First-principles data

transition-state theory on ωB97M(2)//ωB97M-V run on gas-phase reaction Ni(dmap)2 + NH3 → Ni(NH2)(dmap) + Hdmap, dmap: 1-dimethylamino-2-propoxo (remark: not checked against measurements; the saddle lies below the separated products; far from the other functionals; a ground state's spin is unsure; the products need a change of spin; the barrier from the reactants' complex may be much higher) finished: log10 of the rate per molecule in s⁻¹ under 100 Pa of the co-reactant (200 °C) = -9.6, log10 of the rate per molecule in s⁻¹ under 100 Pa of the co-reactant (300 °C) = -7.4, log10 of the rate per molecule in s⁻¹ under 100 Pa of the co-reactant (400 °C) = -5.9
transition-state theory on PBE0-D3(BJ) run on gas-phase reaction Zr(NMe2)4 + NH3 → Zr(NH2)(NMe2)3 + HNMe2 (remark: not checked against measurements; the saddle lies below the separated products; the barrier from the reactants' complex may be much higher) finished: log10 of the rate per molecule in s⁻¹ under 100 Pa of the co-reactant (200 °C) = 0.7, log10 of the rate per molecule in s⁻¹ under 100 Pa of the co-reactant (300 °C) = 1.0, log10 of the rate per molecule in s⁻¹ under 100 Pa of the co-reactant (400 °C) = 1.2
transition-state theory on ωB97M-V//PBE0-D3(BJ) run on gas-phase reaction MoBr5 + NH3 → MoBr4(NH2) + HBr (remark: not checked against measurements; the barrier from the reactants' complex may be much higher) finished: log10 of the rate per molecule in s⁻¹ under 100 Pa of the co-reactant (200 °C) = -2.5, log10 of the rate per molecule in s⁻¹ under 100 Pa of the co-reactant (300 °C) = -1.7, log10 of the rate per molecule in s⁻¹ under 100 Pa of the co-reactant (400 °C) = -1.2
transition-state theory on r²SCAN-D4//PBE0-D3(BJ) run on gas-phase reaction Bi(OEt)3 + NH3 → Bi(NH2)(OEt)2 + EtOH (remark: not checked against measurements; the saddle lies below the separated products; the barrier from the reactants' complex may be much higher) finished: log10 of the rate per molecule in s⁻¹ under 100 Pa of the co-reactant (200 °C) = -0.8, log10 of the rate per molecule in s⁻¹ under 100 Pa of the co-reactant (300 °C) = -0.3, log10 of the rate per molecule in s⁻¹ under 100 Pa of the co-reactant (400 °C) = 0.0
transition-state theory on PBE0-D3(BJ) run on gas-phase reaction MoO2Br2 + SiH4 → MoO2HBr + SiH3Br (remark: not checked against measurements) finished: log10 of the rate per molecule in s⁻¹ under 100 Pa of the co-reactant (200 °C) = -8.2, log10 of the rate per molecule in s⁻¹ under 100 Pa of the co-reactant (300 °C) = -6.3, log10 of the rate per molecule in s⁻¹ under 100 Pa of the co-reactant (400 °C) = -4.9
transition-state theory on PBE0-D3(BJ) run on gas-phase reaction MoCl5 + SiH4 → MoHCl4 + SiH3Cl (remark: not checked against measurements) finished: log10 of the rate per molecule in s⁻¹ under 100 Pa of the co-reactant (200 °C) = -2.5, log10 of the rate per molecule in s⁻¹ under 100 Pa of the co-reactant (300 °C) = -1.6, log10 of the rate per molecule in s⁻¹ under 100 Pa of the co-reactant (400 °C) = -0.9
transition-state theory on r²SCAN-D4//ωB97M-V run on gas-phase reaction WF5 + NH3 → WF4(NH2) + HF (remark: not checked against measurements; the reactants first form a complex; the barrier from the reactants' complex may be much higher) finished: log10 of the rate per molecule in s⁻¹ under 100 Pa of the co-reactant (200 °C) = 3.1, log10 of the rate per molecule in s⁻¹ under 100 Pa of the co-reactant (300 °C) = 2.9, log10 of the rate per molecule in s⁻¹ under 100 Pa of the co-reactant (400 °C) = 2.8
transition-state theory on CCSD(T)//PBE0-D3(BJ) run on gas-phase reaction Ga(tBu)3 + H2O → Ga(tBu)2(OH) + isobutane (remark: not checked against measurements; the barrier from the reactants' complex may be much higher) finished: log10 of the rate per molecule in s⁻¹ under 100 Pa of the co-reactant (200 °C) = -2.9, log10 of the rate per molecule in s⁻¹ under 100 Pa of the co-reactant (300 °C) = -2.0, log10 of the rate per molecule in s⁻¹ under 100 Pa of the co-reactant (400 °C) = -1.3
transition-state theory on ωB97M-V//PBE0-D3(BJ) run on the gas-phase reaction WCp2H2 + HF → WCp2HF + H2 (remark: not checked against measurements; the barrier from the reactants' complex may be much higher) finished: log10 of the rate per molecule in s⁻¹ under 100 Pa of the co-reactant (200 °C) = -15.3, log10 of the rate per molecule in s⁻¹ under 100 Pa of the co-reactant (300 °C) = -12.0, log10 of the rate per molecule in s⁻¹ under 100 Pa of the co-reactant (400 °C) = -9.7
transition-state theory on ωB97M-V//PBE0-D3(BJ) run on gas-phase reaction Nb(NMe2)5 + H2O → Nb(NMe2)4(OH) + HNMe2 (remark: not checked against measurements; the reactants first form a complex; the barrier from the reactants' complex may be much higher) finished: log10 of the rate per molecule in s⁻¹ under 100 Pa of the co-reactant (200 °C) = 2.3, log10 of the rate per molecule in s⁻¹ under 100 Pa of the co-reactant (300 °C) = 2.2, log10 of the rate per molecule in s⁻¹ under 100 Pa of the co-reactant (400 °C) = 2.1
transition-state theory on r²SCAN-D4//PBE0-D3(BJ) run on gas-phase reaction TiCp2Cl2 + HF → TiCpFCl2 + CpH (remark: not checked against measurements; the barrier from the reactants' complex may be much higher) finished: log10 of the rate per molecule in s⁻¹ under 100 Pa of the co-reactant (200 °C) = -7.9, log10 of the rate per molecule in s⁻¹ under 100 Pa of the co-reactant (300 °C) = -6.1, log10 of the rate per molecule in s⁻¹ under 100 Pa of the co-reactant (400 °C) = -4.7
transition-state theory on CCSD(T)//PBE0-D3(BJ) run on the gas-phase reaction PdCp(allyl) + NH3 → Pd(allyl)(NH2) + CpH (remark: not checked against measurements; the saddle lies below the separated products; the barrier from the reactants' complex may be much higher) finished: log10 of the rate per molecule in s⁻¹ under 100 Pa of the co-reactant (200 °C) = -8.0, log10 of the rate per molecule in s⁻¹ under 100 Pa of the co-reactant (300 °C) = -6.2, log10 of the rate per molecule in s⁻¹ under 100 Pa of the co-reactant (400 °C) = -4.9